First-principles data

r²SCAN+rVV10 predicts that CoSrN in P4_2/mmc, No. 131 has a largest atomic magnetic moment of 1.42 Bohr magnetons, a volume magnetization μ_0M of 0.00 T, a Fermi-level spin polarization magnitude of 0.0 % and a ferromagnetic stabilization energy relative to the lowest competing magnetic order of -305 meV per magnetic atom. r²SCAN+rVV10 predicts that CaOHI in Pnma, No. 62 has a ρ_calc of 3.73 g/cc, an E_compound − E_competing phases of -59 meV per atom and an E_coh of 4.25 eV atom⁻¹. r²SCAN+rVV10 gives a (0001)-oriented surface of kagome Bi5Ti3Cs (alternative slab cut) a γ_surf of 0.35 J/m². PBEsol predicts that Cu: the Cu(111) surface with 2 Cu and 1 Si added, structure bce602 has a relative energy (starting structure = 0) of -0.31 eV. BEEF-vdW gives Hf2TlAsTe2 in P-3m1, No. 164 a ρ_calc of 8.74 g/cc and a DOS(E_F) of 0.55 per eV per atom. GGA-PBE predicts that CuNiZrAs2 in P3m1, No. 156 has a ρ_calc of 7.15 g/cc, an E_compound − E_competing phases of 54 meV per atom, an E_coh of 4.63 eV atom⁻¹ and a DOS(E_F) of 0.53 per eV per atom. RPBE gives a (001)-oriented surface of Ir2Ni2Tb2As3 in I-4m2, No. 119 a RPBE activation energy for N2* dissociation of 2.71 eV, a RPBE energy barrier for dissociative chemisorption of N2(g) of 2.45 eV, a dissociative chemisorption energy of N2 with fragments on neighbouring sites at the RPBE level of 1.82 eV, a RPBE transition-state energy for N2 dissociation of 2.45 eV and a RPBE E_ads(N2, molecular) of -0.26 eV. r²SCAN gives BaNaPO4 in P3m1, No. 156 a ρ_calc of 4.29 g/cc, an E_compound − E_competing phases of -4 meV per atom and an E_coh of 5.41 eV atom⁻¹. Experimentally, BaNaPO4 (phase not stated) has a density of 4.27 g/cm³ (Eu-doped). r²SCAN+rVV10 predicts that ReNbO6 in R3, No. 146 has a ρ_calc of 5.99 g/cc, an E_compound − E_competing phases of 15 meV per atom and an E_coh of 6.18 eV atom⁻¹. r²SCAN gives ThPoO4 in P4/mmm, No. 123 an atomic volume of 14.1 Å³ per atom. r²SCAN gives Ni2Ce3B2N3 in I4/mmm, No. 139 a formation energy from the elements of -1.23 eV atom⁻¹. r²SCAN gives BiSrKF6 in Cmcm, No. 63 an atomic volume of 16.3 Å³ per atom. GGA-PBE gives Ta2YNaN4 in P2/m, No. 10 a ρ_calc of 9.22 g/cc, an E_compound − E_competing phases of 20 meV per atom, an E_coh of 6.48 eV atom⁻¹ and a DOS(E_F) of 0.26 per eV per atom. r²SCAN gives Na3Sc2P3O12 in R32, No. 155 a ρ_calc of 2.76 g/cc, an E_compound − E_competing phases of 58 meV per atom and an E_coh of 5.60 eV atom⁻¹. In experiments on Na3Sc2P3O12 (monoclinic), the density is 2.81 g/cm³. PBEsol, of the electrons alone gives ScSr2SbO6 in C2/m, No. 12 a refractive index of 2.070 and a birefringence of 0.016. r²SCAN+rVV10, averaged at 300 K gives cristobalite-type BAsO4 in I-4 an average hole effective mass of 3.04 m0. r²SCAN+rVV10 predicts that β-Cu2BaS2 has a theoretical E_g^dir of 0.68 eV. As measured, Cu2BaS2 (α, Pnma) has a band gap of 2.3 eV. GGA-PBE predicts that Th2CN in I41/amd has a formation energy from the elements of -0.93 eV atom⁻¹. PBEsol predicts that HfO2: the (−111) surface of monoclinic HfO2 with 3 O and 2 H added, structure e80cf7 has a relative energy (starting structure = 0) of -1.52 eV. GGA-PBE predicts that CsCu4Au6 in P-31m has a ρ_calc of 10.60 g/cc, an E_coh of 2.96 eV atom⁻¹ and a DOS(E_F) of 0.32 per eV per atom. r²SCAN gives InRhLu in Pnma, No. 62 a magnetic moment of 0.00 μ_B/atom. r²SCAN+rVV10 gives MnV in Pm-3m, No. 221 a largest atomic magnetic moment of 2.50 Bohr magnetons, a volume magnetization μ_0M of 0.09 T and a Fermi-level spin polarization magnitude of 10 %. PBEsol predicts that Si: the Si(001) surface with 1 Cl, 1 P, 1 Si and 2 H added, structure a4ad20 has a relative energy (starting structure = 0) of -2.83 eV. r²SCAN gives Bi2CsF7 in Cmmm, No. 65 a theoretical band gap E_g of 4.19 eV.